Calculated properties

r2SCAN-L predicts that HfGe (hafnium germanide) (Cmcm) has a formation energy of -0.57 eV per atom.
r²SCAN predicts that RuSbAs (P2_1/c) has a density of 8.297 g/cm³, a mean distance to the nearest neighbour of 2.484 Å, a lattice constant a of 6.374 Å, a lattice constant b of 6.350 Å, a lattice constant c of 6.395 Å and a β of the conventional cell of 112.9 °. Experiment gives RuSbAs (loellingite, Pnnm) a density of 8.45 g/cm³ (298 K).
r2SCANh gives Hg3Mg2STe4 (R3m) a volume of 32.6 Å³ per atom.
SevenNet-0 (machine-learned potential) predicts that La2InSi (lanthanum indium silicide) (Fm-3m) (remark: without LO-TO splitting) has a highest zone-center phonon of 122 cm⁻¹.
LDA predicts that Na2PbHgCl6 (sodium lead mercury chloride) (R3) (uniaxial [1-100] strain of -1.5%) has an energy relative to the unstrained cell of 0.277 meV/atom and a uniaxial stress, positive in tension of -0.237 GPa.
r²SCAN predicts that LaRhAs (lanthanum rhodium arsenide) (I4_1md) (-0.75% equibiaxial strain in (001)) (remark: without LO-TO splitting) has a highest zone-center phonon of 243 cm⁻¹.
GGA-PBEsol predicts that the Nb-Rh compound NbRh5 (Cmmm) has a formation energy of -0.35 eV per atom.
r²SCAN predicts that Al2Ga3P3As2 (R3m) has an electron effective mass of 0.36 electron masses.